[DFT-HSE06] zinc-blende GaSb [F-43m], Gd_{Ga}: closest gadolinium–antimony distance, charge state 0 = 2.94 angstrom, Gd displacement from the ideal lattice site, charge state 0 = 2.22 angstrom